First-principles data

| Compound | Space group | Case | Theory | Result |
|---|---|---|---|---|
| cubic YbNi4Cd | F-43m, no. 216 | under biaxial strain of -3% in the (111) plane | HISS | density of electronic states g(E) within roughly 0.2 eV on either side of the Fermi level 0.465 states/eV per atom; ΔE vs. the undeformed cell 18.95 meV per atom; average in-plane stress (σ_xx + σ_yy)/2 (tensile > 0) -7.842 GPa |
| orthorhombic V5Cu | Cmmm, no. 65 | - | vdW-DF | density of electronic states g(E) within roughly 0.2 eV on either side of the Fermi level 1.284 states/eV per atom |
| WGe2 | I4/mmm | +0.75% uniaxial strain along [100] | PBEsol | density of electronic states g(E) within roughly 0.2 eV on either side of the Fermi level 0.283 states/eV per atom; ⟨v_F⟩ 4.553 10⁵ m/s; ΔE vs. the undeformed cell 0.723 meV per atom; uniaxial stress σ (positive in tension) 2.113 GPa |
| tetragonal SrRuSi3 | I4mm, no. 107 | - | rev-vdW-DF2 | density of electronic states g(E) within roughly 0.2 eV on either side of the Fermi level 0.455 states/eV per atom |